With DFT-LDA, we obtain for Fe4Co5 (space group I4/mmm, tetragonal) a magnetic moment per atom of 2.14 μB/atom. Calculations on HoCu2In (space group Fm-3m, cubic) with DFT-LDA yield a magnetic moment per atom of 0.92 μB/atom. With HSE06 hybrid DFT, we obtain for a (100) film of FePt2Ni (roughly 9 Å in thickness, outermost Fe sites occupied by Co) a magnetic moment per atom of 1.17 μB/atom. Calculations on the (0001) surface plane of FeCo3Ni3 (space group P63/m, hexagonal) (d_slab = 10.0 Å) with GGA-PBEsol yield a magnetic moment per atom of 1.39 μB/atom. With r2SCAN meta-GGA, we obtain for the (001) surface plane of VNbO4 (space group P2/c, monoclinic) (d_slab = 5.0 Å) a magnetic moment per atom of 0.33 μB/atom. With optPBE-vdW, we obtain for Cs2ReFBr5 (space group I4mm, tetragonal) (remark: not the ground state) a magnetic moment per atom of 0.33 μB/atom. Calculations on Fe5Co (space group P-1, triclinic) with GGA-PBEsol (remark: doubtful: it relaxed to a cell whose proportions differ from the given one's by over 8%) yield a magnetic moment per atom of 2.26 μB/atom. With SCAN+rVV10, we obtain for a (001) film of NiGaO3 (about 9 Å thick ({0001} on the underlying hexagonal axes), with In for the outermost Ga) a magnetic moment per atom of 0.20 μB/atom. Calculations on Rb2IrClBr5 (space group I4mm) with DFT-LDA (remark: doubtful: the smearing may have much effect on the result) yield a magnetic moment per atom of 0.00 μB/atom. With r2SCAN meta-GGA, we obtain for the (100) surface of Co2NiCu (space group I-4m2) (3.5 Å film) a magnetic moment per atom of 1.14 μB/atom. With GGA-PBEsol, we obtain for the (010) surface plane of Li3SbNi2O6 (space group C2/m, monoclinic) (d_slab = 13.4 Å) a magnetic moment per atom of 0.33 μB/atom. With GGA-PBEsol, we obtain for the (001) surface plane of VGe2O6 (space group C2/c, monoclinic) (d_slab = 10.4 Å) a magnetic moment per atom of 0.11 μB/atom. With HSE06 hybrid DFT, we obtain for VIn3O6 (space group R3) a magnetic moment per atom of 0.20 μB/atom. Calculations on Co4Pt4Ni5Rh (space group Pm, monoclinic) with r2SCAN meta-GGA yield a magnetic moment per atom of 0.96 μB/atom. Calculations on the (10-10) surface plane of Hf2Fe3Sn (space group P63/mmc, hexagonal) (d_slab = 8.8 Å) with HSE06 hybrid DFT yield a magnetic moment per atom of 1.09 μB/atom. With SCAN+rVV10, we obtain for the (110) surface plane of Mn2GaGe (space group I4mm, tetragonal) (d_slab = 7.7 Å) a magnetic moment per atom of 1.83 μB/atom.